{"compound": "silicon (111) surface strained by −1% with hydrogen on two thirds of its sites and SiH3 on the rest", "method": "HSE", "vacuum level relative to the conduction band minimum [eV]": 3.89}